formula	symmetry	functional	result
ScAsTe	No. 129	r2SCAN	mass per unit volume 6.12 g/cm³; energy above the convex hull of competing phases 73 meV/atom; cohesive energy 4.14 eV per atom; total DOS at the Fermi energy 0.32 per eV per atom
SrCa3O4	C2/m	r2SCAN	mass per unit volume 3.86 g/cm³; energy above the convex hull of competing phases 24 meV/atom; cohesive energy 5.56 eV per atom